At the r²SCAN+rVV10 level, the reaction O-Ga(NMe2)2* + NH3 → O-Ga(NH2)(NMe2)* + HNMe2 (co-reactant's ligand exchange; following O-H* + Ga(NMe2)3 → O-Ga(NMe2)2* + HNMe2; the grafted Ga is bonded to one O and one OH of the surface) on (101) surface of α-cristobalite SiO2 with 4.9 Q³ silanols per nm² (simulation box cross-sectional area: 1.63 nm2) (remark: the saddle covers only a later part of the step; charges from the smooth valence density) shows an atoms-in-molecules (Bader) charge on the reacting oxygen in the activated complex of -1.53 e and an atoms-in-molecules (Bader) charge on the reacting gallium in the activated complex of 1.74 e.